Simulation summary

When hexagonal P₂Sc₃Ti in P6₃/mmc (at 6 GPa) is calculated with vdW-DF2, the volume per atom is 20 A^3/atom.